Computed values

| Crystal | Case | Theory | Remark | Stable charge state across the a-InGaZnO4 band gap [e] |
|---|---|---|---|---|
| In_Si near the a-SiO2/a-InGaZnO4 interface (model 2) | 0.3 Å into the amorphous SiO2 from interface 1, at a site bonded to 4 O | TASK | one site in one model; shallow levels aren't counted | -1 |